{"formula": "Pa-3 PtP2(100) grown on P4mm PbTiO3(100)", "xc": "r²SCAN+rVV10 with HSE06 band edges", "barrier height for holes going from PtP2 to PbTiO3 [eV]": 1.66, "barrier height for electrons going from PbTiO3 to PtP2 [eV]": 0.558}